Computed values

With DFT (PBE), we obtain for NbRuSr2O6 (I4/m, No. 87) a net moment of 0.1 μB per atom.